DFT results

When one N2 molecule in a-HfO2 (most favorable site in one cell, center to nearest glass atom 2.47 Å before insertion, shortest contact after insertion 2.50 Å for N–O, no thermal motion) is calculated with r2SCAN+rVV10 (remark: a learned potential made the glass; for the intact gas, which may also react with the glass), the QTAIM charge of the molecule is -0.08 e, the molecular bond length is 1.113 Å, the maximum host-atom displacement is 0.16 Å and the deformation energy of the glass is 0.22 eV.

When one CO molecule in amorphous SiCN:H with a hydrogen content of 39 at.% (simulation cell Si36N22C28H54) (saddle point at a single cell's diffusion bottleneck, whose center is 2 Å from the closest atom of the guest-free glass, closest contact d(C–H) = 2.14 Å) is calculated with r2SCAN+rVV10 (remark: the glass is a bond-switching model; for the intact gas, which may also react with the glass), the QTAIM charge of the molecule is -0.06 e, the molecular bond length is 1.142 Å, the maximum host-atom displacement is 0.63 Å and the deformation energy of the glass is 0.16 eV.

We ran r2SCAN+rVV10 on one Cl2 molecule in organosilicate glass (SiCOH) with two methyl groups to three Si (modelled as Si27C18O45H54) (at one cell's lowest site, centred 2.41 Å from the nearest atom of the undisturbed glass, closest contact Cl to H 2.86 Å, at rest) (remark: the glass is a bond-switching model; for the intact gas, which may also react with the glass) and found that its QTAIM charge of the molecule is 0.00 e, its molecular bond length is 1.981 Å, its maximum host-atom displacement is 1.72 Å and its deformation energy of the glass is 0.10 eV.

When one H2 molecule in methyl-terminated OSG (SiCOH) with Me/Si ≈ 0.33 (Si30C10O55H30 cell) (saddle point at one cell's diffusion bottleneck, centred 2.27 Å from the closest atom of the pristine glass, with a shortest contact of 2.19 Å (H–H)) is calculated with r2SCAN+rVV10 (remark: the glass is a bond-switching model; the gas only turns or shifts at the saddle; the top is approximate, as no saddle converged), the QTAIM charge of the molecule is -0.01 e, the molecular bond length is 0.741 Å, the maximum host-atom displacement is 0.27 Å and the deformation energy of the glass is 0.02 eV.